Q: What does r2SCAN give for Ca2Rh3As (R-3m, no. 166) ((0001)-plane biaxial strain: +1%, cell clamped out of plane)?
A: The wavenumber of the lowest-lying optical phonon at the Brillouin zone centre (negative if imaginary) is 81.11 cm^-1.

Q: What does HSE06+D3 give for GaCl2I (C2/m)?
A: The wavenumber of the lowest-lying optical phonon at the Brillouin zone centre (negative if imaginary) is 28.66 cm^-1.